Computed values

crystal, symmetry, case, measured, method, remark, result
monoclinic NiCu2SiO4, P2/m, -, -, PBEsol, without LO-TO splitting, top optical phonon 770 cm⁻¹
GdIr3Pt2, P6/mmm, -, -, PBEsol, without LO-TO splitting, top optical phonon 233 cm⁻¹
cubic GaRh7, Fm-3m, +1.6% [001] uniaxial strain, -, HSE06, -, theoretical band gap 0.00 eV
Be2Zr, P6/mmm, -, -, HISS, -, density of states within about 0.2 eV of the Fermi level 0.434 states/eV per atom; mean Fermi velocity 6.079 10⁵ m/s
orthorhombic MoHf3, Immm, lattice parameters set to Ti3Mo values, -, r2SCAN, -, lowest optical phonon at the zone centre (negative if imaginary) 35.89 cm⁻¹
Cd2I3Cl3, C2, +2% biaxial strain in the (001) plane, -, PET-OMAD-S (machine-learned potential), doubtful: it relaxed to a cell whose proportions differ from the given one's by over 8%, volume 41.3 Å³ per atom
KIF, I4/mmm, -, -, PBEsol, -, lowest optical phonon at the zone centre (negative if imaginary) 46.40 cm⁻¹
trigonal RuSeF, P3m1, -, -, PBEsol, "doubtful: the run may have ended in a false, metastable or unconverged electronic or spin state", net moment 0.00 μB per atom
tetragonal GeS2 (germanium(IV) sulfide), I-42d, "biaxially strained by +3% in the (001) plane, cell otherwise fixed", "unstrained GeS2 (amorphous): optical gap = 3.07 eV (298 K, Tauc gap)", LDA, doubtful: it relaxed to a cell whose proportions differ from the given one's by over 8%, theoretical band gap 2.47 eV
tetragonal V2HfN, P4/nmm, -, -, AM05, doubtful: it includes the strain energy of another functional's geometry, energy of formation -1.02 eV per atom
LaNiAs, P63/mmc, -, -, SevenNet-l3i5 (machine-learned potential), -, volume 20.8 Å³ per atom
rhombohedral PbSn2In3Sb3, R3, -, -, MACE-MPA-0 (machine-learned potential), -, volume 30.8 Å³ per atom